Simulation summary

compound	space group	system	method	remark	result
BaSr$_{3}$Sb$_{2}$O	#107	-	LDA	-	formation energy -1.75 eV per atom
Ga$_{2}$SnSi$_{3}$O$_{11}$	#1	-	SevenNet-l3i5+D3(BJ) (machine-learned potential)	-	average volume per atom 13.9 Å³ per atom
Ti$_{3}$Mg$_{2}$	#166	-	MACE-MPA-0 (machine-learned potential)	without LO-TO splitting	ω$_{max}$(Γ) 276 cm^-1
K$_{2}$NaIrH$_{6}$	#225	-0.8% biaxial strain in the (110) plane	r²SCAN	-	average volume per atom 12.7 Å³ per atom
Ru$_{2}$Cu	#155	-	HSE	-	average volume per atom 12.9 Å³ per atom
Ti$_{2}$CdC MAX phase	-	-	rev-vdW-DF2	-	DOS within ~0.2 eV of E$_{F}$ 0.641 states/eV per atom
Fe$_{2}$Ni$_{3}$Cu	#123	-	LDA	-	total magnetic moment per atom 1.07 μB/atom
Fe3TiSi2	P-3m1	-	SCAN+rVV10	-	average volume per atom 10.8 Å³ per atom
AlB4P4Sb	I-4	-	r²SCAN	-	hole effective mass (harmonic mean over directions) 0.366 m₀; Voigt–Reuss–Hill shear modulus 112.5 GPa; Young's modulus E in the Hill approximation 263.7 GPa; elastic constant C$_{11}$ 264.6 GPa; elastic constant C$_{12}$ 57.35 GPa
CeTeCl	P4/nmm	-	GGA-PBEsol	-	average volume per atom 26.3 Å³ per atom
LaIrAl$_{5}$	#123	-	LDA	-	formation energy -0.60 eV per atom
SrRhGe$_{3}$	#107	at 7.5 GPa	r²SCAN	without LO-TO splitting	ω$_{max}$(Γ) 268 cm^-1
B3PAsSb	Imm2	-	WC	-	formation energy 0.05 eV per atom
NbV$_{2}$C$_{2}$	#166	-	RPA@r²SCAN	-	formation energy -0.55 eV per atom
Cs2KRbAu4Se4	Imm2	+2% uniaxial strain along [100]	optB86b-vdW	-	calculated band-gap energy 1.66 eV
ordered Mg$_{0.4}$Cd$_{0.6}$S	#44	-	GGA-PBEsol	-	⟨ε$_{∞}$⟩ 5.294; mean long-wavelength refractive index 2.301